crystal & space group & case & method & remark & result & experiment \\
\hline
Zr3Si3N8 & R3 & - & HSE06 & - & theoretical minimum direct band gap 3.701 eV & - \\
Pd$_{4}$HfTe$_{5}$Se$_{5}$ & P3m1, trigonal & - & LAK & - & electronic density of states near the Fermi level (within about 0.4 eV) 0.375 states/eV per atom & - \\
antifluorite Rb2Te & Fm-3m & - & r2SCAN & - & frequency of the lowest Γ-point optical mode (negative values denote imaginary frequencies) 70.91 cm^-1 & - \\
niobium disilicide & Cmcm, orthorhombic & - & vdW-DF & - & E$_{form}$ -0.22 eV per atom & NbSi2 (P6222): formation enthalpy -32.1 kcal/mol, or -0.464 eV/atom (298 K) \\
RuCo & R-3m & +3.38% shear strain between [11-20] and [0001] & PBEsol & not the ground state; doubtful & magnetization M 0.45 μB per atom & - \\
Ga$_{2}$MnHf & Cmmm, orthorhombic & - & PET-OMat-S (machine-learned potential) & without LO-TO splitting & highest phonon wavenumber at q = 0 (without LO–TO splitting) 214 cm^-1 & - \\
cubic BTO & Pm$\bar{3}$m, cubic & +1% uniaxial strain along [001] & GLLB-SC & doubtful & hole effective mass (harmonic mean over directions) 1.108 m0 & - \\
zirconium dioxide & P4$_{2}$/nmc, tetragonal & - & SevenNet-0+D3(BJ) (machine-learned potential) & - & ΔE vs. fluorite phase -17.47 meV per atom & - \\
Pb$_{3}$Sn & P3m1, trigonal & at 1.5 GPa & PBE & doubtful & DOS(E$_{F}$) 0.205 states/eV per atom & - \\
Pb$_{3}$Si & P$\bar{4}$m2, tetragonal & - & PET-OMAD-S (machine-learned potential) & - & frequency of the lowest Γ-point optical mode (negative values denote imaginary frequencies) 24.91 cm^-1 & - \\
FeSi-type ruthenium monosilicide & - & - & MACE-MPA-0 (machine-learned potential) & without LO-TO splitting & highest phonon wavenumber at q = 0 (without LO–TO splitting) 418 cm^-1 & - \\
PdZnO$_{2}$ & Pmna, orthorhombic & +2% biaxial strain in the (010) plane & PBE & - & hole effective mass (harmonic mean over directions) 1.222 m0; strain energy 5.122 meV per atom; average in-plane stress (σ$_{xx}$ + σ$_{yy}$)/2 (tensile > 0) 3.253 GPa & - \\